Task: estimate the DFT-r2SCAN result for In3Ga2As3PSb (Cm).
Answer: excess enthalpy over a mechanical mixture of R3m In$_3$Ga$_2$P$_4$Sb and R3m In$_3$Ga$_2$As$_4$Sb 9.390 meV atom⁻¹

Task: estimate the DFT-PBEsol result for ordered In$_{0.6}$Ga$_{0.4}$As$_{0.5}$P$_{0.3}$Sb$_{0.2}$ (Cm).
Answer: excess enthalpy over a mechanical mixture of R3m In$_3$Ga$_2$P$_4$Sb and R3m In$_3$Ga$_2$As$_4$Sb 5.558 meV atom⁻¹

Task: estimate the MS0 result for In6Ga4As3P5Sb2 (Cm) (remark: doubtful: it includes the strain energy of another functional's geometry).
Answer: excess enthalpy over a mechanical mixture of R3m In$_3$Ga$_2$P$_4$Sb and R3m In$_3$Ga$_2$As$_4$Sb 6.130 meV atom⁻¹